1. CuCNS (P63mc), +2.25% shear strain between [0001] and [11-20]: PBEsol+D3(BJ) conduction-band effective mass 0.83 m_e
2. Cs6OSe2 (P-3m1): MS2 conduction-band effective mass 0.38 m_e
3. Al₃B₃P₄As₂ (P3m1): HSE06 conduction-band effective mass 0.37 m_e
4. silver gallate (P3m1): r²SCAN conduction-band effective mass 0.26 m_e